First-principles data

Q: What does r2SCAN-D4//ωB97X-D3(BJ) give for the gas-phase dissociative ionization e⁻ + IrCp(CO)(NCMe) → IrCp(NCMe) + CO⁺ + 2 e⁻ (NCMe: acetonitrile) (remark: not checked against measurements)?
A: The reaction threshold energy from thermochemistry at 0 K is 16.83 eV.

Q: What does r2SCAN on r2SCAN+rVV10 geometries give for a vacancy of O at the 180° domain wall on (10-10) in wurtzite ZnO (the zigzag inversion boundary IDB*, charge +2, one defect per 201 Å² of wall, wall moving held flat) (remark: not checked against measurements; uncorrected for its images' field, which can attract the wall)?
A: The energy barrier for the DW to step through the point defect, easy direction of motion is 2.076 eV, the domain-wall step barrier through the defect, harder direction is 2.551 eV, the overall migration barrier of the domain wall past the defect in the easier direction is 3.163 eV and the overall DW propagation barrier across the defect site (harder direction) is 3.172 eV.

Task: estimate the transition-state theory on rev-vdW-DF2//r2SCAN+rVV10 result for the reaction O-SiPh(OMe)2* + H2O → O-SiPh(OH)(OMe)* + MeOH (co-reactant's ligand exchange; following O-H* + SiPh(OMe)3 → O-SiPh(OMe)2* + MeOH; the grafted Si is bonded to one O of the surface) on low-cristobalite SiO2(101) with 4.9 single silanol groups per square nanometre (1.63 nm² cell) (remark: r2SCAN+rVV10 missed its lab check on barriers; a higher saddle may lie on the way).
Answer: log10(rate/s⁻¹) per free site from the gas at 1 Torr, 100 °C -5.5, log10(rate/s⁻¹) per free site from the gas at 1 Torr, 200 °C -4.3, log10(rate/s⁻¹) per free site from the gas at 1 Torr, 300 °C -3.5, log10(rate/s⁻¹) per free site from the gas at 1 Torr, 400 °C -2.9, log10 of the surface reaction rate constant in s⁻¹, starting from the adsorbed state, at 100 °C -3.5 and log10 of the surface reaction rate constant in s⁻¹, starting from the adsorbed state, at 200 °C -0.5

Q: What does PBEsol ΔSCF on r2SCAN+rVV10 geometries give for an Al atom (in C4H10AlO; bonded to O and C, and to 2 Ru of the surface) of reacted AlMe2(OiPr) (split into C4H10AlO (on Al and Ru) and CH3 (on Ru)) on bare RuAl(110) (coverage 1.00 per nm²) (remark: not checked against measurements; other products may be lower)?
A: The core-level Al 2p3/2 binding-energy shift (relative to Al bonded to O and 2 C in gaseous AlMe2(OiPr), after adding the adsorbate-free surface's work function) is -2.15 eV.

Q: What does BEEF-vdW on rescaled rev-vdW-DF2 geometries give for substitutional Ge at the Ni site 3.8 Å below the Si-terminated NiSi2(111) surface (remark: the same calculation in rev-vdW-DF2 missed its lab check on pure metals)?
A: The E_f(Ge_Ni) vs. solid Ge and FM bulk Ni is 3.73 eV.

Q: What does r2SCAN ΔSCF on r2SCAN+rVV10 geometries give for a Mo atom (in C5MoO5; bonded to 5 C, and to 4 W of the surface) of the adsorbed product of the step Mo(CO)6 → Mo(CO)5* + CO* on adsorbate-free W (110) facet (coverage 0.88 per nm²) (remark: not checked against measurements; the product may have lower forms; less sure for a transition metal in a compound)?
A: The Mo 3d5/2 binding energy plus the adsorbate-free surface's work function minus the 3d5/2 binding energy of Mo bonded to 6 C in gaseous molybdenum hexacarbonyl is -2.31 eV, the initial-state part of the Mo 3d5/2 shift (relative to Mo bonded to 6 C in gaseous hexacarbonylmolybdenum, after adding the adsorbate-free surface's work function) is 0.27 eV and the final-state (screening) part of the Mo 3d5/2 shift (relative to Mo bonded to 6 C in gaseous hexacarbonylmolybdenum, after adding the adsorbate-free surface's work function) is -2.58 eV.

Task: estimate the ωB97X-D3(BJ) result for the transition state of the gas-phase reaction HfCp2Cl2 + HOSiH2OSiH2OH → Hf(OSiH2OSiH2OH)CpCl2 + CpH (singlet path, step 1 of 2; path: direct proton transfer from the second OH; second reactant: a molecular model of a pair of neighbouring silanols; surface modeled: silica).
Answer: modulus of the imaginary frequency ω‡ 1090 cm-1, Hf–O bond length (additional bond between the reactants) 2.16 Å, MBO of the extra Hf–O bond between the two reactants 0.58, C–H bond length (additional bond between the reactants) 1.87 Å, MBO of the extra C–H bond between the two reactants 0.15 and Σq_Hirshfeld (atoms of reactant 1) -0.07 e

Q: What does scalar-relativistic Hartree-Fock give for the N + Ir system (two neutral atoms in free space) (lowest electronic state found, spin-unrestricted) (remark: unlike r2SCAN's)?
A: The number of spin-up minus spin-down electrons with the atoms 0.7 Å apart is 2.